At the BEEF-vdW level, MgSiN2 [Cm] shows a formation energy of -1.03 eV/atom.